First-principles data

With ωB97M-V/SMD//B3LYP-D4 with no outer waters, we obtain for [ReO4]⁻ in aqueous solution (tetrahedral, singlet) a Wiberg bond order between Re and the oxo ligand of 1.38.